Simulation summary

With GGA-PBEsol, we obtain for TiNbCu$_{8}$ (No. 83) an average DOS within approximately ±0.2 eV of the Fermi level of 0.605 states/eV per atom. With PBEsol+SOC, we obtain for CoPt$_{2}$Cu$_{3}$ (No. 47) a net magnetic moment μ of 0.39 μB/atom. Calculations on D022 TiAl3 (I4/mmm) with GGA-PBEsol yield an average DOS within approximately ±0.2 eV of the Fermi level of 0.440 states/eV per atom and a mean Fermi velocity ⟨v$_{F}$⟩ of 4.595 10⁵ m/s. Calculations on CsLaGe$_{2}$O$_{6}$ (No. 123) (lattice parameters set to CsLaSn$_{2}$O$_{6}$ values) with GGA-PBEsol yield an average DOS within approximately ±0.2 eV of the Fermi level of 0.224 states/eV per atom.